Y2MgTe4 (C2/m), at 300 K by r2SCAN+rVV10 → median free path (heat carriers) 27 nm, median speed (heat carriers) 1.8 km/s, median lifetime (heat carriers) 14 ps
CaFeP2O7 (P-1), at T = 300 K by r2SCAN+U → median free path (heat carriers) 2.1 nm, median speed (heat carriers) 2.3 km/s, median lifetime (heat carriers) 0.95 ps
TlAlF4 (C2/c), at 300 K by r²SCAN → median free path (heat carriers) 2.1 nm, median speed (heat carriers) 2.8 km/s, median lifetime (heat carriers) 0.76 ps
Dy3NiAlS7 (P63), at T = 300 K by r²SCAN → median free path (heat carriers) 35 nm, median speed (heat carriers) 2.3 km/s, median lifetime (heat carriers) 15 ps
cadmium diarsenide (Pna21), at T = 600 K by r2SCAN+rVV10 → median free path (heat carriers) 75 nm, median speed (heat carriers) 1.9 km/s, median lifetime (heat carriers) 34 ps
ordered Hg0.2Cd0.8Se (R3m), at T = 300 K by r2SCAN+rVV10 → median free path (heat carriers) 15 nm, median speed (heat carriers) 1.5 km/s, median lifetime (heat carriers) 9.1 ps
yttrium disulfide (C2/m), at T = 600 K by r²SCAN → median free path (heat carriers) 16 nm, median speed (heat carriers) 2.8 km/s, median lifetime (heat carriers) 5.2 ps
Mg8Mn3O11 (R-3m), at T = 600 K by r2SCAN+U → median free path (heat carriers) 3.9 nm, median speed (heat carriers) 3.8 km/s, median lifetime (heat carriers) 1.0 ps
iron monoboride (Cmcm), at T = 600 K by r²SCAN → median free path (heat carriers) 49 nm, median speed (heat carriers) 4.3 km/s, median lifetime (heat carriers) 11 ps
ZrRhBi (F-43m), at 600 K by r²SCAN → median free path (heat carriers) 41 nm, median speed (heat carriers) 2.3 km/s, median lifetime (heat carriers) 16 ps
TiFeIrAl (F-43m), at T = 600 K by r²SCAN → median free path (heat carriers) 36 nm, median speed (heat carriers) 3.2 km/s, median lifetime (heat carriers) 9.1 ps
YBO3 (R-3c), at 600 K by r²SCAN → median free path (heat carriers) 6.7 nm, median speed (heat carriers) 3.3 km/s, median lifetime (heat carriers) 2.0 ps
cristobalite-type BPO4 (I-4), at 300 K by r²SCAN → median free path (heat carriers) 50 nm, median speed (heat carriers) 5.4 km/s, median lifetime (heat carriers) 8.9 ps
La2MnAgAs2O2 (P-4m2), at T = 300 K by r²SCAN → median free path (heat carriers) 9.7 nm, median speed (heat carriers) 2.2 km/s, median lifetime (heat carriers) 6.4 ps
orthorhombic triiron boride (Pnma), at T = 600 K by r²SCAN → median free path (heat carriers) 14 nm, median speed (heat carriers) 3.4 km/s, median lifetime (heat carriers) 3.8 ps
GdBi2O4I (P4/mmm), at T = 600 K by r²SCAN → median free path (heat carriers) 7.8 nm, median speed (heat carriers) 1.9 km/s, median lifetime (heat carriers) 4.7 ps
ζ-niobia, at T = 600 K by r²SCAN → median free path (heat carriers) 11 nm, median speed (heat carriers) 3.2 km/s, median lifetime (heat carriers) 3.4 ps
Mg6NiO8 (Fm-3m), at T = 300 K by r2SCAN+U → median free path (heat carriers) 49 nm, median speed (heat carriers) 5.2 km/s, median lifetime (heat carriers) 9.6 ps
CsCuS (Cmcm), at 300 K by r2SCAN+rVV10 → median free path (heat carriers) 10 nm, median speed (heat carriers) 1.5 km/s, median lifetime (heat carriers) 6.3 ps
CaCoOS (P63mc), at T = 300 K by r²SCAN → median free path (heat carriers) 26 nm, median speed (heat carriers) 2.9 km/s, median lifetime (heat carriers) 8.1 ps
Al4As2O9 (Pbam), at T = 600 K by r²SCAN → median free path (heat carriers) 38 nm, median speed (heat carriers) 4.0 km/s, median lifetime (heat carriers) 8.8 ps
molybdenum tribromide (P63/mcm), at T = 600 K by r2SCAN+U+rVV10 → median free path (heat carriers) 8.1 nm, median speed (heat carriers) 2.3 km/s, median lifetime (heat carriers) 3.7 ps
pyrochlore ytterbium stannate, at T = 300 K by r²SCAN → median free path (heat carriers) 97 nm, median speed (heat carriers) 3.3 km/s, median lifetime (heat carriers) 18 ps
Ag4GeP10 (R3m), at 600 K by r²SCAN → median free path (heat carriers) 22 nm, median speed (heat carriers) 2.4 km/s, median lifetime (heat carriers) 6.0 ps